First-principles data

| Formula | Space group | System | Theory | Remark | Defect formation enthalpy with the Fermi energy at midgap [eV] |
|---|---|---|---|---|---|
| ZnSc$_2$O$_4$ | Fd$\bar{3}$m | point defect O$_\text{i}$, growth conditions most conducive to defect formation | r²SCAN with HSE06 band edges | further charges may be stable | 2.95 |
| CdGaON | Pca2$_1$ | point defect V$_\text{N}$, at the chemical potentials of the host's decomposition phases | r²SCAN with HSE06 band edges | further charges may be stable | 1.25 |
| YIn$_3$S$_6$ | P2$_1$/m | point defect N$_\text{S}$, 2e position (0.96, 0.25, 0.1), grown under conditions most conducive to this defect | r²SCAN with HSE06 band edges | - | 2.72 |
| Sr$_3$AlSb$_3$ | Cmce | point defect Sb$_\text{i}$, growth conditions most conducive to defect formation | r²SCAN+rVV10 with HSE06 band edges | - | 1.94 |
| CaGeO$_3$ perovskite | Pnma | point defect Cl$_\text{O}$, Wyckoff 4c, x = 0.49, y = 0.25, z = 0.57, in the chemical potential limit that most favors the defect | r²SCAN with HSE06 band edges | - | 2.58 |
| CdInAsS | R3m | point defect V$_\text{As}$, growth conditions most conducive to defect formation | r²SCAN+rVV10 with HSE06 band edges | further charges may be stable | 1.77 |
| GaN | - | point defect C$_\text{N}$, growth conditions most conducive to defect formation | r²SCAN with HSE06 band edges | - | 1.97 |
| InGaAlSb$_3$ | Imm2 | point defect Sn$_\text{In}$, growth conditions most conducive to defect formation | r²SCAN+rVV10 with HSE06 band edges | - | 0.30 |
| ordered Hg$_{0.5}$Cd$_{0.5}$S | Pna2$_1$ | point defect V$_\text{S}$, at (0.08, 0.62, 0.63) on Wyckoff site 4a, growth optimized to form this defect | r²SCAN+rVV10 with HSE06 band edges | further charges may be stable | 1.21 |
| BaSi$_7$N$_{10}$ | Pc | point defect V$_\text{Si}$, at (0.42, 0.03, 0.34) on Wyckoff site 2a, growth optimized to form this defect | r²SCAN with HSE06 band edges | further charges may be stable | 6.48 |
| RbNaS | P4/nmm | Sm on Na's site, in the growth that favours it most | r²SCAN+rVV10 with HSE06 band edges | further charges may be stable | -0.13 |
| MgSe$_2$O$_5$ | Pbcn | point defect Pm$_\text{Mg}$, growth conditions most conducive to defect formation | r²SCAN with HSE06 band edges | further charges may be stable | 1.72 |